Computed values

With HSE06 on r2SCAN+rVV10 geometries, we obtain for an isolated slab with 3 metal-atom layers built from bulk P21/c ZrO2 in the (101) orientation (pristine surface) (remark: not checked against measurements; it may have no barrier to the lower form; only metastable; the k-mesh can miss a band edge) an electron affinity (from the bulk band edge, mean of both faces) of 3.08 eV.
Calculations on a Pca2_1 HfO2 (001) slab in vacuum (4 cation layers) (polarization along c, 1 F⁻ adsorbed on the positive surface and 1 O replaced by F on the negative surface per 26 Å² cell) with one-shot HSE06 on r2SCAN+rVV10 orbitals and geometries (remark: not checked against measurements; the k-mesh can miss a band edge) yield an electron affinity (from the bulk band edge, polarization's positive face) of 1.41 eV and an electron affinity (from the bulk band edge, polarization's negative face) of 2.50 eV.
Calculations on an unsupported (010) nanosheet comprising 4 cationic layers of orthorhombic Pbcn-Hf0.5Zr0.5O2 (pristine surface, alternating planes of hafnium and zirconium, indexed using lattice parameters 4.9, 5.7 and 5.2 Å) with HSE06 on r2SCAN+rVV10 geometries (remark: not checked against measurements; the k-mesh can miss a band edge) yield an electron affinity (from the bulk band edge, face with the higher vacuum level) of 2.40 eV and an electron affinity (from the bulk band edge, face with the lower vacuum level) of 2.24 eV.